First-principles data

crystal & functional & remark & E$_{th}$ (thermochemical, 0 K) [eV] \\
\hline
the gas-phase dissociative ionization e⁻ + SnH3Cl → SnH2Cl + H⁺ + 2 e⁻ & ωB97M-V//ωB97X-D3(BJ) & not checked against measurements & 16.59 \\